First-principles data

Formula, Space group, System, Theory, Result
Na3AgGaVO4, #160, "wavelength: 633, thickness: 10", r²SCAN, average C_abs/V of a small sphere in water (λ = 700–1350 nm) 16.6 μm² per μm³; average interband ε2 from 800 to 2500 nm 2.2
cubic SrMoO3, #221, -, r²SCAN, average C_abs/V of a small sphere in water (λ = 700–1350 nm) 10.3 μm² per μm³; average C_abs/V of a small sphere in water (λ = 400–700 nm) 37.3 μm² per μm³